Calculated properties

Calculations on a (1 0 0)-oriented SnGeO4 surface in #119 (d_slab = 3.9 Å) with HSE06@PBE yield an ionization energy of 9.0 eV.

Calculations on a (1 0 0)-oriented tetragonal hafnia surface (d_slab = 3.6 Å) with DFT (PBEsol) yield an ionization energy of 6.1 eV.

Calculations on the (010) surface of brookite TiO2 in Pbca (4.6 Å film) with WC yield an ionization energy of 8.1 eV. In the lab, TiO2 (phase not stated) shows an ionisation energy of 7.3 eV.

With DFT (PBE), we obtain for the (100) surface of MgCuO2 in Pmn21 (6.6 Å film) an ionization energy of 5.6 eV.

Calculations on a (1 0 0)-oriented monoclinic yttria surface in #12 (d_slab = 11.3 Å) with DFT (PBEsol) yield an ionization energy of 5.2 eV.

Calculations on a neutral As-on-P antisite (site 3 of 3) in a sheet of AsP (36-atom cell) with DFT-LDA yield an ionization energy of 4.5 eV.

With vdW-DF, we obtain for the (11-20) surface of AlBN2 in P3m1 (5.7 Å film) an ionization energy of 5.2 eV.

With PBE0@PBE, we obtain for the (001) surface of rock-salt TlBr in Fm-3m (6.8 Å film) an ionization energy of 6.5 eV.

With DFT (r2SCAN), we obtain for a (1 1 0)-oriented chalcopyrite-type zinc silicon phosphide surface (d_slab = 9.5 Å) an ionization energy of 5.8 eV.

With DFT (r2SCAN), we obtain for a free-standing 2D crystal of InI (indium(I) iodide) in #63 (number of layers: 3) an ionization energy of 4.9 eV.

With DFT (PBEsol), we obtain for a (11-20)-oriented NaSbTe2 surface in #156 (d_slab = 10.4 Å) (remark: doubtful: the cells may differ in a second way, such as a distortion that only some of them made, so their differences needn't come from the stated change) an ionization energy of 5.0 eV.

Calculations on a free-standing 2D crystal of WMoS3Te with DFT (PBEsol) (remark: doubtful) yield an ionization energy of 5.9 eV.

With DFT (r2SCAN), we obtain for a free-standing 2D crystal of MoSSe in #186 (number of layers: 2) (remark: doubtful) an ionization energy of 6.0 eV.

Calculations on a (110) surface slab of CsI (cesium iodide) (thickness ≈ 11 Å) with AM05 yield an ionization energy of 4.8 eV.

With HSE06@PBE, we obtain for the (1 1 0) surface plane of AlTaO4 (aluminum tantalate) in #109 (d_slab = 4.6 Å) an ionization energy of 9.3 eV.

With DFT-LDA, we obtain for the (010) surface of alpha-HGaO2 in Pnma (6.0 Å film) an ionization energy of 7.8 eV.